{"formula": "dried amorphous SiO2, with strained, exposed Si and 1.4 free OH per nm²", "case": "N atom (bonded to 2 C and Si, and to Si of the surface) of intact adsorbed SiH3(NiPr2), coverage 0.69 per nm²", "xc": "PBEsol ΔSCF on r²SCAN+rVV10 geometries", "remark": "its lab check passed, but had no case like this; one small patch, and a learned potential made the glass; the surface is metastable, as it has a lower form; at best metastable, as a reacted form is lower", "N 1s core-electron binding energy (CEBE) from the adsorbate-free substrate's vacuum level on a scale anchored to one measured line [eV]": 405.78}
{"formula": "clean (111) surface of iridium", "case": "N atom (bonded to N and C, and to Ir of the surface) of intact adsorbed benzotriazole, θ = 0.98 nm⁻²", "xc": "RPBE ΔSCF on r²SCAN+rVV10 geometries", "remark": "its lab check passed, but had no case like this", "N 1s BE (vs. E_F, one-point calibration to experiment) [eV]": 398.72}
{"formula": "AlN(10-10) with one NH2 adsorbed at each top-layer Al site and one H at each top-layer N site", "case": "surface N atom (bonded to 2 H and Al, and to Al of the adsorbate; donating 2 H bonds to N; level with the adsorbate-free surface's top heavy atom) beside the adsorbed product of the step N-H* + AlCl3 → N-AlCl2* + HCl, θ = 1.08 nm⁻²", "xc": "HSE06 ΔSCF on r²SCAN+rVV10 geometries", "remark": "its lab check passed, but had no case like this; the product may have lower forms", "N 1s core-electron binding energy (CEBE) from the adsorbate-free substrate's vacuum level on a scale anchored to one measured line [eV]": 402.93, "N 1s core-level shift with respect to the substrate line [eV]": 1.99}
{"formula": "clean monoclinic HfO2(-111) slab", "case": "N atom (in C4H12NSi; bonded to H, C and Si, and to Hf of the surface) of reacted SiH2(NHtBu)2 (split into C4H12NSi (on Hf and O) and C4H10N (on Hf)), θ = 0.76 nm⁻²", "xc": "HSE06 ΔSCF on r²SCAN+rVV10 geometries", "remark": "its lab check passed, but had no case like this; other products may be lower", "N 1s core-electron binding energy (CEBE) from the adsorbate-free substrate's vacuum level on a scale anchored to one measured line [eV]": 404.65}
{"formula": "hydroxylated α-Al2O3(0001) surface with 15.3 bridging OH groups per nm²", "case": "N atom (bonded to 2 C and Zr) of intact adsorbed Zr(NMe2)4, θ = 0.73 nm⁻²", "xc": "r²SCAN ΔSCF on r²SCAN+rVV10 geometries", "remark": "its lab check passed, but had no case like this", "N 1s core-electron binding energy (CEBE) from the adsorbate-free substrate's vacuum level on a scale anchored to one measured line [eV]": 401.50}
{"formula": "β-Si3N4(0001) with 6.0 NH2 and 6.0 NH per nm²", "case": "surface N atom (bonded to 2 H and 2 Si; donating 2 H bonds to N; 1.4 Å below the adsorbate-free surface's top heavy atom) beside the adsorbed product of the step N-WF5* + NH3 → N-WF4(NH2)* + HF (earlier: WF6 binds at N-H and loses F as HF), coverage 0.67 per nm²", "xc": "HSE06 ΔSCF on r²SCAN+rVV10 geometries", "remark": "its lab check passed, but had no case like this; the product may have lower forms", "N 1s core-electron binding energy (CEBE) from the adsorbate-free substrate's vacuum level on a scale anchored to one measured line [eV]": 403.17, "N 1s core-level shift with respect to the substrate line [eV]": 2.73}
{"formula": "bare MgO(100)", "case": "N atom (bonded to 2 H and N, and to Mg of the surface; one of 2 alike) of intact adsorbed N2H4, coverage 0.71 per nm²", "xc": "PBEsol ΔSCF on r²SCAN+rVV10 geometries", "N 1s core-electron binding energy (CEBE) from the adsorbate-free substrate's vacuum level on a scale anchored to one measured line [eV]": 405.74}
{"formula": "clean (110) surface of molybdenum", "case": "N atom (in C6H18N3Ti; bonded to 2 C and Ti, and to Mo of the surface; one of 2 alike) of the adsorbed product of the step Ti(NMe2)4 → Ti(NMe2)3* + NMe2*, θ = 0.89 nm⁻²", "xc": "r²SCAN ΔSCF on r²SCAN+rVV10 geometries", "remark": "its lab check passed, but had no case like this; the product may have lower forms", "N 1s BE (vs. E_F, one-point calibration to experiment) [eV]": 398.55}
{"formula": "clean (0001) surface of ruthenium", "case": "N atom (in C4H12N2Ti; bonded to 2 C and Ti, and to Ru of the surface) of the adsorbed product of the step Ti(NMe2)3* → Ti(NMe2)2* + NMe2* (earlier: Ti(NMe2)4 dissociates at its bond to NMe2), θ = 0.99 nm⁻²", "xc": "RPBE ΔSCF on r²SCAN+rVV10 geometries", "remark": "its lab check passed, but had no case like this; the product may have lower forms", "N 1s BE (vs. E_F, one-point calibration to experiment) [eV]": 398.37}